DFT results

According to DFT-LDA, a sheet of Ge6TeS5 has a VBM depth below vacuum of 4.4 eV.
According to vdW-DF-C09, the (110) surface of AlTaO4 (I41md) (9.2 Å film) has a VBM depth below vacuum of 7.9 eV.